Q: What does r2SCAN+rVV10 give for hexagonal Ba1 F9 O2 Y3 [P-6m2]?
A: The net spin moment is 0.00 Bohr magnetons per atom.

Task: estimate the DFT (r2SCAN) result for triclinic Co1 Mn1 P8 [P-1].
Answer: rigidity modulus 109 GPa and elastic modulus 248 GPa

Task: estimate the DFT (r2SCAN) result for trigonal Al4 La1 Sb5 [P3m1].
Answer: net spin moment 0.00 Bohr magnetons per atom

Task: estimate the DFT (r2SCAN) result for hexagonal Na1 Ta1 Te2 [P63/mmc].
Answer: formation enthalpy -0.63 eV/atom

Q: What does Boltzmann equation in the hybrid HSE06 give for monoclinic Be2 Ge5 N8 [P21/m] (temperature: 300)?
A: The orientation-averaged phonon thermal conductivity at 300 K calculated with the HSE06 hybrid functional is 54.0 W m-1 K-1, the min. principal κL (300 K, BTE, HSE06) is 36.45 W m-1 K-1, the max-to-min anisotropy ratio of the phonon thermal conductivity at 300 K from HSE06 BTE calculations is 1.75, the average fractional linewidth Γ/ω at T = 300 K from the HSE06 phonon BTE is 0.31 % and the κC/(κP + κC) at 300 K (phonon BTE, HSE06) is 0.38 %.

Q: What does a switching path (energies and Berry phases in r2SCAN+U) give for rhombohedral Ca1 Cd1 Fe1 O6 Ta1 [R3]?
A: The intrinsic coercive field is 1.0 MV/cm.

Task: estimate the r2SCAN+U result for hexagonal Co1 O4 Pb1 Si1 [P63] (remark: the magnetic order is undecided).
Answer: largest local moment 2.51 μB, magnetisation μ0M 0.00 T and energy gain of the FM state over the most stable alternative spin configuration -2 meV per magnetic atom

Task: estimate the DFT (r2SCAN) result for orthorhombic B4 Ru1 Tc1 [Pmmn].
Answer: bulk modulus 319 GPa

Task: estimate the r2SCAN+rVV10 result for the (110) face of cubic trifluoramine (NF3) [I-43d].
Answer: valence band maximum below the vacuum level 8.88 eV

Q: What does DFT (r2SCAN) give for GaRuO4 [Cmmm]?
A: The net spin moment is 0.00 Bohr magnetons per atom.

Task: estimate the DFT (r2SCAN) result for the cubic Cu1 Li1 Mg1 Sn1 (110) surface [F-43m] (remark: perhaps lowered by a distortion).
Answer: surface energy σ 0.51 J/m^2

Task: estimate the r2SCAN+U result for trigonal Cr1 O6 Sb1 Si1 [P-31c].
Answer: largest local moment 2.38 μB, magnetisation μ0M 0.00 T and energy gain of the FM state over the most stable alternative spin configuration -4.2 meV per magnetic atom

Q: What does DFT (r2SCAN) give for orthorhombic C5 F2 La2 N4 Si7 [Cmc21]?
A: The mass per unit volume is 4.51 g/cm³, the ΔE vs. competing phases is 23 meV/atom and the E_coh is 6.27 eV/atom.

Q: What does r2SCAN+U give for Na2BaCoO4 [I-42m]?
A: The rigidity modulus is 26 GPa and the elastic modulus is 71 GPa.

Q: What does DFT (r2SCAN) give for Ca2Mg(CO3)3 [P-3c1]?
A: The bulk modulus is 93 GPa.

Q: What does DFT (r2SCAN) give for In3Se4 [R-3m]?
A: The minimum eigenvalue of the electron-phonon resistivity tensor ρe-ph at 300 K is 70.63 μΩ cm.

Task: estimate the r2SCAN+D4 result for rhombohedral Sb1 Te1 [R-3m].
Answer: rigidity modulus 12 GPa and elastic modulus 34 GPa

Task: estimate the DFT (r2SCAN) result for the orthorhombic Al3 C1 N3 Si1 (010) surface [Pmn21].
Answer: surface energy σ 2.01 J/m^2

Q: What does r2SCAN+rVV10 give for LiGa3SnP4 [P63mc]?
A: The lattice thermal conductivity along the a axis at 300 K from the Boltzmann transport equation with r2SCAN is 21.14 W m-1 K-1, the b-axis lattice thermal conductivity at 300 K from the Boltzmann transport equation with r2SCAN is 21.14 W m-1 K-1, the lattice contribution to the c-axis thermal conductivity at 300 K from Boltzmann transport theory at the r2SCAN level is 5.41 W m-1 K-1, the cutoff MFP giving half of the total lattice thermal conductivity at 300 K by the BTE with the r2SCAN meta-GGA is 103.0 nm, the isotope-pure κph at T = 300 K, averaged over directions (BTE, r2SCAN) is 16.80 W m-1 K-1 and the four-phonon scattering rate of heat-carrying phonons normalized to their total rate at 300 K (Boltzmann equation, r2SCAN functional) is 9.2 %.

Q: What does r2SCAN+D4 give for the tetragonal Hf1 Sc1 (001) surface [P4/nmm]?
A: The workfunction is 3.36 eV.

Q: What does r2SCAN+U give for CoSnTa2O8 [Cmmm]?
A: The largest local moment is 2.62 μB, the magnetisation μ0M is 0.00 T and the energy gain of the FM state over the most stable alternative spin configuration is -4 meV per magnetic atom.

Q: What does DFT (r2SCAN) give for tetragonal Bi1 Er2 O4 Th1 [P4/mmm]?
A: The formation enthalpy is -3.42 eV/atom.

Task: estimate the DFT (r2SCAN) result for monoclinic Tc1 Zr8 [C2/m].
Answer: mass per unit volume 6.87 g/cm³, ΔE vs. competing phases 23 meV/atom, E_coh 5.83 eV/atom and total DOS at the Fermi energy 0.90 per eV per atom

Task: estimate the r2SCAN+rVV10 result for the (011) surface of NaAgIn2Se4 [P2/c].
Answer: surface energy σ 0.52 J/m^2